Computed values

At the transition-state theory on r²SCAN+rVV10 level, one CH4 molecule in amorphous phosphosilicate with a 1:8 phosphorus-to-silicon atom ratio (represented by Si₃₂P₄O₇₄) (single-cell bottleneck in a ring containing 9 silicon, 1 phosphorus and 10 oxygen atoms, center-to-nearest-atom distance 2.12 Å in the pristine glass, closest approach 2.07 Å between H and O) (remark: not checked against measurements; the glass is a bond-switching model; uncertain by an order of magnitude or more; a real film may be far more permeable) shows a base-10 logarithm of the gas permeability of that cell in mol/(m·s·Pa) at 25 °C in the dilute limit of -38.7, a base-10 logarithm of the gas permeability of that cell in mol/(m·s·Pa) at 200 °C in the dilute limit of -30.1, a base-10 logarithm of the gas permeability of that cell in mol/(m·s·Pa) at 400 °C in the dilute limit of -25.6 and a base-10 logarithm of the gas permeability of that cell in mol/(m·s·Pa) at 900 °C in the dilute limit of -21.0.
According to transition-state theory on r²SCAN+rVV10, one HCl molecule in amorphous SiCN:H with a hydrogen content of 39 at.% (simulation cell Si₃₆N₂₂C₂₈H₅₄) (in the limiting constriction of one cell, whose centre lies 0.98 Å from the nearest atom of the undistorted network, shortest contact 2.05 Å for H···H) (remark: not checked against measurements; the glass is a bond-switching model; may hold only below about 10^4 Pa; for the intact gas, which may also react with the glass; the gas reacts beyond the saddle; uncertain by an order of magnitude or more; a real film may be far more permeable) has a base-10 logarithm of the gas permeability of that cell in mol/(m·s·Pa) at 25 °C in the dilute limit of -44.3.
According to transition-state theory on r²SCAN+rVV10, one CO molecule in amorphous SiBCN containing 8 atomic percent hydrogen (modeled as Si₂₈B₂₄N₅₄C₈H₁₀) (at the bottleneck window of one cell, a ring made up of 7 Si, 2 B and 9 N, centered 1.65 Å from the nearest atom of the guest-free glass, shortest contact r(C···H) = 1.93 Å) (remark: not checked against measurements; the glass is a bond-switching model; may hold only below about 10^4 Pa; for the intact gas, which may also react with the glass; uncertain by an order of magnitude or more; a real film may be far more permeable) has a base-10 logarithm of the gas permeability of that cell in mol/(m·s·Pa) at 25 °C in the dilute limit of -25.3.
At the transition-state theory on r²SCAN+rVV10 level, one He atom in amorphous HfSiO₄ network (remark: not checked against measurements; a learned potential made the glass; uncertain by an order of magnitude or more; a real film may be far more permeable) shows a log10 permeability in mol/(m s Pa) at 25 °C (dilute-gas limit, median of 5 cells) of -21.7, a log10 permeability in mol/(m s Pa) at 200 °C (dilute-gas limit, median of 5 cells) of -18.6, a log10 permeability in mol/(m s Pa) at 400 °C (dilute-gas limit, median of 5 cells) of -17.0 and a log10 permeability in mol/(m s Pa) at 900 °C (dilute-gas limit, median of 5 cells) of -15.3.